Simulation summary

Task: estimate the MPB, on r2SCAN+rVV10 with the gap of HSE06 result for monoclinic Ag2CdSiSeS3 in Cm.
Answer: minimum pitch between two waveguides at 1550 nm 1642 nm

Task: estimate the MPB, on r2SCAN+rVV10 with the gap of HSE06 result for rhombohedral GaSiTe in R-3m.
Answer: minimum pitch between two waveguides at 1550 nm 1131 nm

Q: What does MPB, on r2SCAN with the gap of HSE06 give for kesterite Ag2ZnGeS4?
A: The minimum pitch between two waveguides at 1550 nm is 1619 nm.

Task: estimate the MPB, on r2SCAN with the gap of HSE06 result for tetragonal CdZnTe2 in I-42d.
Answer: minimum pitch between two waveguides at 1550 nm 1397 nm

Q: What does MPB, on r2SCAN with the gap of HSE06 give for hexagonal LiBeSb in P63mc?
A: The minimum pitch between two waveguides at 1550 nm is 1007 nm.

Task: estimate the MPB, on r2SCAN with the gap of HSE06 result for tetragonal Ag2InAlSe4 in I-4.
Answer: minimum pitch between two waveguides at 1550 nm 1533 nm

Q: What does MPB, on r2SCAN+rVV10 with the gap of HSE06 give for wurtzite aluminium antimonide?
A: The minimum pitch between two waveguides at 1550 nm is 1109 nm.

Task: estimate the MPB, on r2SCAN+rVV10 with the gap of HSE06 result for tetragonal ZnAlBS4 in I-4.
Answer: minimum pitch between two waveguides at 1550 nm 1900 nm